Sb4N6O (space group Pnnm); SevenNet-0 (machine-learned potential); G_Hill: 16.72 GPa; aggregate Young's modulus Y (VRH): 45.09 GPa; VRH Poisson's ratio: 0.348; isotropic aggregate VP: 4.205 km/s; polycrystalline shear wave velocity: 2.030 km/s; elastic-constant Debye temperature TD: 243.0 K